Calculations on the (010) surface of USi (Pnma) (7.0 Å film) with BEEF-vdW yield a net magnetic moment μ of 0.8 Bohr magnetons per atom.
Calculations on Mn2Al5Cd7 (C2) with TASK yield a net magnetic moment μ of 0.5 Bohr magnetons per atom.
Calculations on V3Mn2ReCo3Pt3 (P-1, No. 2) with r2SCAN (remark: doubtful) yield a net magnetic moment μ of 0.6 Bohr magnetons per atom.
With r2SCAN, we obtain for NpCu2Ge2 (I4/mmm) a net magnetic moment μ of 0.8 Bohr magnetons per atom.
Calculations on NiNbGe2 (P4/nmm, No. 129) with r2SCAN yield a net magnetic moment μ of 0.1 Bohr magnetons per atom.
With r²SCAN+rVV10, we obtain for TlCoBiCl6 (P312) a net magnetic moment μ of 0.3 Bohr magnetons per atom.
Calculations on the (001) surface of CuTa2O6 (P-1) (11.9 Å film) with r²SCAN+D3(BJ)-ATM (remark: not the ground state) yield a net magnetic moment μ of 0.1 Bohr magnetons per atom.
With HSE06, we obtain for the (001) surface of CoSeS (P213) (5.6 Å film) a net magnetic moment μ of 0.3 Bohr magnetons per atom.